Computed values

DFT (r2SCAN) gives Nd2Ni2In in P4/mbm, #127 a shear modulus of 32.7 GPa, a Young's modulus of 85.9 GPa, a ν of 0.31, a density of 8.04 g/cm³, an inverse volume compressibility of 76.7 GPa and a universal elastic anisotropy index of 0.56.
r2SCAN+rVV10 predicts that C14H15N3O4S in P-1 has a mean atomic volume of 9.2 A^3/atom.
DFT (r2SCAN) predicts that Ta7Nb9 in Pm-3m, #221 has a real part of the dielectric function at 633 nm of -2.7 and an imaginary part of the dielectric function at 633 nm of 11.
r2SCAN+rVV10 predicts that Ba2PtZn in R3m has a number of electrons in occupied 5p states per Ba atom of 6.0, an occupied Ba 5p band center relative to the Fermi level of -14.24 eV, a number of electrons in occupied 5d states per Pt atom of 9.5, an occupied Pt 5d band center relative to the Fermi level of -3.08 eV, a number of electrons in occupied 3d states per Zn atom of 10 and an occupied Zn 3d band center relative to the Fermi level of -7.47 eV.
DFT (r2SCAN) gives Zr3RhAu2Zn3 in P-62m, #189 a bare Drude plasma energy of 3.14 eV, a smallest principal Drude plasma energy ħω_p of 2.28 eV, a lowest plasmon excitation energy of 13.79 eV, a total solar absorptance of an opaque surface of 44 %, a luminous transmittance of a 10 nm thick film of 20 % and a width of the photon-energy range with hyperbolic dispersion of 0.00 eV.
DFT (r2SCAN) gives TiCu3Zn4 in P4/mmm, #123 a shortest Cu–Zn distance of 2.54 Å and a shortest Ti–Zn distance of 2.67 Å.
DFT (r2SCAN) predicts that Co2AuSn4 in R-3m, #166 has a bare Drude plasma energy of 4.96 eV, a smallest principal Drude plasma energy ħω_p of 3.15 eV, a lowest plasmon excitation energy of 14.70 eV, a total solar absorptance of an opaque surface of 43 %, a luminous transmittance of a 10 nm thick film of 21 % and a width of the photon-energy range with hyperbolic dispersion of 0.00 eV.
DFT (r2SCAN) predicts that CuBe2GaS4 in I-42m, #121 has a ΔE_hull of 27 meV/atom, a cohesive energy of 4.21 eV atom⁻¹ and a density of 3.53 g/cm³.
r2SCAN+rVV10 shifted to the HSE06 gap gives C8H5F in P21/c, #14 an absorption threshold for vertical transitions at α = 1 μm⁻¹ of 4.59 eV, a theoretical onset–gap separation (E_onset − E_gap) of 0.09 eV, an absorption threshold for vertical transitions at α = 10 μm⁻¹ of 4.65 eV, a direct absorption coefficient at 589 nm of 0.00 per μm and a photovoltaic efficiency limit of a 0.5 μm film from direct optical transitions of 0.0 %.
DFT (r2SCAN) predicts that Mg8Ir2In in C2/m, #12 has a second-order elastic constant C46 of 1.3 GPa.
DFT (r2SCAN) predicts that Ca13Mg2 in P-1, #2 has a Ca-3d N(E_F) per eV per Ca atom of 0.88.
DFT (r2SCAN) predicts that TmNi4P2 in P42/mnm has a number of electrons in occupied 5d states per Tm atom of 2.5, a number of electrons in occupied 3d states per Ni atom of 8.8, an occupied Ni 3d band center relative to the Fermi level of -2.23 eV, a number of electrons in occupied 3p states per P atom of 3.8 and an occupied P 3p band center relative to the Fermi level of -5.16 eV.
DFT (r2SCAN) gives SrRu4B4 in P42/n, #86 an ε_2^inter(3 eV) of 19 and an ε_2^inter(5 eV) of 9.2.
DFT (r2SCAN) gives ScMgCu in P-62m, #189 (remark: metallic, and in good metals electrons carry most of the heat) a Pugh's ratio B/G of 2.88, a longitudinal elastic wave velocity (v_l) of 5.19 km/s, a v_t of 2.53 km/s, a mean sound velocity v_m of 2.84 km/s, a θ_D of 319 K and a theoretical minimum κ_L of 0.81 W/m·K.
DFT (r2SCAN) gives iridium-193 Mössbauer spectra of Ti2FeNiIr2Ga2 in P-4m2, #115 an average Mössbauer isomer shift (IS) referenced to iridium metal of 0.83 mm/s.
r2SCAN+rVV10 predicts that PbTe2 in Pa-3 has an energy separation ΔE to the next valence band of 0.00 eV.
DFT (r2SCAN) gives ZnMoO4 (zinc molybdate) in P21/c, #14 a m_h* (∥ b) of 2.0 m_e, an effective mass of holes at 9° to the c-axis of 2.0 m_e and a valence-band hole effective mass at an angle of 9° to the reciprocal axis a* of 6.4 m_e.
DFT (r2SCAN) predicts that In2Ga2Sn in C2/m, #12 has an In-5s N(E_F) per eV per In atom of 0.11, an In-5p N(E_F) per eV per In atom of 0.26, a Ga-4s N(E_F) per eV per Ga atom of 0.078, a Ga-4p N(E_F) per eV per Ga atom of 0.24, a Sn-5s N(E_F) per eV per Sn atom of 0.075 and a Sn-5p N(E_F) per eV per Sn atom of 0.35.
hybrid DFT (HSE06) predicts that Ta4OTe9I4 in C2/c, #15 has a theoretical energy band gap of 1.09 eV.
DFT (r2SCAN) predicts that Nd2Ni2Al in Immm has a width of the photon-energy range with hyperbolic dispersion of 0.00 eV and a mean imaginary part of the interband dielectric function from 800 to 2500 nm of 42.
DFT (r2SCAN) predicts that SrRh6Ge4 in P-6m2 has a number of electrons in occupied 4d states per Rh atom of 8.4, an occupied Rh 4d band center relative to the Fermi level of -2.49 eV, a number of electrons in occupied 4s states per Ge atom of 1.4, an occupied Ge 4s band center relative to the Fermi level of -9.26 eV, a number of electrons in occupied 4p states per Ge atom of 2.7 and an occupied Ge 4p band center relative to the Fermi level of -3.89 eV.
DFT (r2SCAN) predicts that Sc2Mg2CuAgAu2 in P-4m2, #115 has a Sc-3d N(E_F) per eV per Sc atom of 1.12, a Cu-3d N(E_F) per eV per Cu atom of 0.11, an Ag-4d N(E_F) per eV per Ag atom of 0.053 and an Au-5d N(E_F) per eV per Au atom of 0.072.
r2SCAN+U gives GaPuO3 in Pnma a number of electrons in occupied 4s states per Ga atom of 0.4, a normalized first moment of the occupied Ga 4s projected density of states about the VBM of -8.16 eV, a number of electrons in occupied 4p states per Ga atom of 0.7, a normalized first moment of the occupied Ga 4p projected density of states about the VBM of -6.07 eV, a number of electrons in occupied 6d states per Pu atom of 1.1 and a normalized first moment of the occupied Pu 6d projected density of states about the VBM of -5.05 eV.
DFT (r2SCAN) predicts that CaAg2F5 in Pbcn, #60 has an E_form of -2.26 eV atom⁻¹.